DFT results

a film of Ca on a-HfSiO4 was studied in DFT-r2SCAN (remark: a learned potential made the glass), where its vacuum work function of the separated metal slab equals 2.74 eV.

Au3Ca on amorphous Al2O3 was studied in DFT-r2SCAN (remark: a learned potential made the glass), where its vacuum work function of the separated metal slab equals 2.78 eV and its work of separation W_sep without relaxation equals 1.64 J m-2.

Within DFT-r2SCAN, a film of MoN on a-HfSiO4 (remark: a learned potential made the glass) is found to have a vacuum work function of the separated metal slab of 4.01 eV and a work of separation W_sep without relaxation of 1.44 J m-2.

Ni3Al on amorphous HfO2 was studied in DFT-r2SCAN (remark: a learned potential made the glass), where its vacuum work function of the separated metal slab equals 4.33 eV and its work of separation W_sep without relaxation equals 2.05 J m-2.

Ir3Ta on amorphous HfO2 was studied in DFT-r2SCAN (remark: a learned potential made the glass), where its vacuum work function of the separated metal slab equals 4.59 eV and its work of separation W_sep without relaxation equals 2.48 J m-2.

Within DFT-r2SCAN, Ca on amorphous Al2O3 (remark: a learned potential made the glass) is found to have a vacuum work function of the separated metal slab of 2.81 eV.

Within DFT-r2SCAN, a film of PtZr on a-Al2O3 (remark: a learned potential made the glass) is found to have a vacuum work function of the separated metal slab of 3.36 eV and a work of separation W_sep without relaxation of 2.88 J m-2.

Within DFT-r2SCAN, a film of Au3Ti on a-ZrO2 (remark: a learned potential made the glass) is found to have a vacuum work function of the separated metal slab of 4.09 eV and a work of separation W_sep without relaxation of 2.01 J m-2.

a film of TaN on a-ZrO2 was studied in DFT-r2SCAN (remark: a learned potential made the glass), where its vacuum work function of the separated metal slab equals 3.91 eV and its work of separation W_sep without relaxation equals 3.18 J m-2.

a film of Mg on a-Al2O3 was studied in DFT-r2SCAN (remark: a learned potential made the glass), where its vacuum work function of the separated metal slab equals 3.62 eV.

Within DFT-r2SCAN, a film of CaW on a-ZrO2 (remark: a learned potential made the glass) is found to have a vacuum work function of the separated metal slab of 2.97 eV and a work of separation W_sep without relaxation of 3.34 J m-2.

Within DFT-r2SCAN, a film of AlTi on a-HfSiO4 (remark: a learned potential made the glass) is found to have a vacuum work function of the separated metal slab of 3.97 eV and a work of separation W_sep without relaxation of 1.45 J m-2.